Computed values

With r2SCAN+rVV10, we obtain for a surface Al atom (bonded to 8 Al, and to Co of the adsorbate; 0.1 Å below the adsorbate-free surface's top heavy atom; one of 2 alike) beside the adsorbed product of the step CoCp2 → Co(C5H5)* + C5H5* on bare Al(111) (coverage 0.91 per nm²) (remark: the product may have lower forms) a shortest Al-Al bond distance of 2.63 Å, a largest bonded Al–Al distance of 2.93 Å and a d(Al–Co_ads) of 2.27 Å.